First-principles data

hybrid DFT (HSE06) gives tetragonal AgHg₂BSe₄ (space group #82) (+1.6% biaxial strain in the (001) plane) a calculated band-gap energy of 0.6 eV. DFT (PBEsol) gives monoclinic Fr₂Na₃BrCl₄ (space group #8) a calculated band-gap energy of 4.3 eV. rMS-RPBEl gives TaW2Ru (space group F-43m) a calculated band-gap energy of 0.0 eV. AM05 predicts that monoclinic SrAu₂GeS₂Se₂ (space group #5) has a calculated band-gap energy of 0.9 eV.